First-principles data

crystal  symmetry  functional  result
CaCu5Ge2  Immm, orthorhombic  DFT-r2SCAN  atomic volume 15.4 Å³/atom
PtZnGa  Cm, monoclinic  DFT-r2SCAN  Bader partial charge averaged over Pt sites -1.19 e; Bader partial charge averaged over Zn sites 0.53 e; Bader partial charge averaged over Ga sites 0.66 e
Ni2CoBr6  C2/m  r²SCAN+U+rVV10  formation energy -0.67 eV/atom
CaZn2GaSi  I-4m2, tetragonal  DFT-r2SCAN  worst-axis resistivity scaling figure of merit ρ0 × λ 84.0 ×10⁻¹⁶ Ω m²
Au2InGa  P21/m  DFT-r2SCAN  elastic stiffness constant C44 40.6 GPa; elastic stiffness constant C55 25.1 GPa; elastic stiffness constant C66 42.5 GPa; elastic stiffness constant C15 13.8 GPa; elastic stiffness constant C25 -0.7 GPa; elastic stiffness constant C35 -2.5 GPa
CsYSiO4  P21/m, monoclinic  DFT-r2SCAN  zz component of the Cs electric-field-gradient tensor in its principal axis system 10.1 ×10²¹ V/m²; EFG asymmetry parameter η at the Cs site 0.90; unsigned quadrupole coupling constant (QCC) of Cs 0.839 MHz; position of the highest-frequency peak in the cesium NQR spectrum 0.164 MHz; zz component of the Y electric-field-gradient tensor in its principal axis system 7.01 ×10²¹ V/m²; EFG asymmetry parameter η at the Y site 0.57
K4CdAsP  R3m, rhombohedral  r²SCAN+rVV10  atomic volume 36.5 Å³/atom
LiHCl2  Cm, monoclinic  r²SCAN+rVV10  electron band mass 0.49 m₀
BiSb2Te4  R-3m, rhombohedral  r²SCAN+rVV10  free-carrier plasma energy without interband screening 4.46 eV; minimum unscreened ħω_p over polarizations 3.28 eV; plasmonic quality factor −ε1/ε2 at 633 nm 0.58; solar energy absorption of an opaque layer 29 %; T_lum (film thickness 10 nm) 10 %; average interband ε₂ between 800 and 2500 nm 36
BiCrGeO6  P42nm, tetragonal  r²SCAN+U  effective mass of conduction electrons within the a–b plane 0.32 m₀; electron effective mass me* along the c direction 0.38 m₀
UOs2Si2  I4/mmm  DFT-r2SCAN  nearest-neighbour Os–Si distance 2.39 Å; nearest-neighbour U–Os distance 3.17 Å
Ni8Si2B  C2/m  DFT-r2SCAN  hyperbolic window width 0.00 eV; average interband ε₂ between 800 and 2500 nm 39